DFT results

* atomic C adlayer on the Si/Ti-terminated C54-TiSi2(131) surface (a < b < c), 1.11 nm² cell: RPBE//rev-vdW-DF2 (remark: not checked against measurements; the surface itself rearranges; lies above a mixture of thinner and denser layers in rev-vdW-DF2) mean formation energy per adsorbate (3.6 per nm², against CH4(g) and H2(g)) 2.25 eV